Formula; Case; Method; Remark; Result
low-density amorphous InGaZnO4 (5.53 g/cm³); "In atom (neighbours O at 2.07, 2.12, 2.18 and 2.34 Å; nearest metal Ga at 3.28 Å; 2.12 Å from the defect) with the most spin in its sphere at an O vacancy with one H 2.6 Å away (charge 0; as H on metal; the missing O was bonded to 4 In; the metals nearest to the vacant site are In at 2.1 Å, In at 2.2 Å, In at 2.6 Å, In at 2.7 Å and Ga at 3.6 Å)"; r²SCAN; "a learned potential made the glass; this form is never the stable one in HSE06"; "integrated s spin density within the atom's PAW sphere 0.091 electrons; p-electron spin moment of the atom within its PAW sphere 0.084 electrons; on-site d spin population (PAW sphere) 0.008 electrons"
amorphous mixed oxide of indium, gallium and zinc in the atomic proportions 1:3:2; "H atom (neighbours Ga at 1.67 Å (which has 4 O), In at 2.12 Å (4 O); nearest O at 2.55 and 2.66 Å) at an O vacancy holding one H (charge 0; as H on metal; the missing O was bonded to 1 In and 2 Ga; nearest metals Ga at 1.7 Å, In at 2.2 Å, Ga at 2.8 Å, Ga at 2.8 Å and Ga at 3.3 Å)"; r²SCAN; "a learned potential made the glass; this form is never the stable one in HSE06"; integrated s spin density within the atom's PAW sphere 0.002 electrons
amorphous Ga-Zn oxide (Ga:Zn = 1:5); "O atom (neighbours Zn at 1.94 Å (which has 4 O), Zn at 1.95 Å (3 O), Zn at 2.00 Å (4 O), Zn at 2.09 Å (5 O); 3.69 Å from the defect) at an O vacancy holding one H (charge 0; as H on metal; the missing O was bonded to 5 Zn; nearest metals Zn at 2.0 Å, Zn at 2.2 Å, Zn at 2.2 Å, Zn at 2.4 Å and Zn at 2.5 Å)"; r²SCAN; "a learned potential made the glass; it may ionize in a larger cell; this form is never the stable one in HSE06"; "integrated s spin density within the atom's PAW sphere 0.007 electrons; p-electron spin moment of the atom within its PAW sphere 0.047 electrons"
amorphous gallium-zinc oxide (2:1 Ga:Zn); "H atom (neighbours Zn at 1.66 Å (which has 3 O), Ga at 1.83 Å (4 O); nearest O at 2.40 and 2.54 Å) at an O vacancy holding one H (charge 0; as H on metal; the missing O was bonded to 2 Ga and 2 Zn; nearest metals Zn at 1.9 Å, Ga at 2.0 Å, Zn at 2.4 Å, Ga at 2.4 Å and Zn at 3.4 Å)"; r²SCAN; "a learned potential made the glass; it may ionize in a larger cell; this form is never the stable one in HSE06"; integrated s spin density within the atom's PAW sphere 0.017 electrons